1. CsNiSbCl6 (P312): r²SCAN+U+rVV10 in-plane (ab) electron effective mass 20 m_e, conduction-band effective mass along c 24 m_e
2. C18H13BrSe (P-1): r²SCAN+rVV10 electron effective mass at 14° from the b axis 6.6 m_e, effective mass of conduction electrons along a direction inclined 20° to the reciprocal lattice vector a* 13 m_e, electron m* at 10° relative to the a–b plane normal 45 m_e
3. AgZnGaSe₃ (Cm, #8): r²SCAN+rVV10 electron effective mass along the b axis 0.094 m_e, electron m* at 21° relative to the a–b plane normal 0.12 m_e, electron effective mass at 21° from the a axis 0.13 m_e
4. Na₂LiNiCl₆ (P1, #1): r²SCAN+U electron effective mass along a direction 8° from [1−10] 4.5 m_e, electron effective mass along a direction 9° from [111] 14 m_e, electron m* at 24° relative to the a–b plane normal 44 m_e
5. Ba₂CaV₂Si₄O₁₄ (P1, #1): r²SCAN+U effective electron mass in the a direction 3.8 m_e
6. CsBaZnBr₅ (C2/c, #15): r²SCAN+rVV10 effective mass of conduction electrons along a direction inclined 4° to the reciprocal lattice vector a* 0.40 m_e, electron effective mass along the b axis 0.42 m_e, effective electron mass at 4° to the c direction 0.52 m_e
7. C₁₆H₁₈Cs₂N₄O₁₂V₂ (P-1, #2): r²SCAN+rVV10 electron effective mass along a direction 10° from [110] 0.35 m_e, electron effective mass along a direction 3° from [1−10] 2.1 m_e
8. C₁₅H₁₈ClF₂NO (C2, #5): r²SCAN+rVV10 electron m* at 6° relative to the a–b plane normal 3.5 m_e, electron effective mass along the b axis 3.8 m_e, electron effective mass at 6° from the a axis 6.5 m_e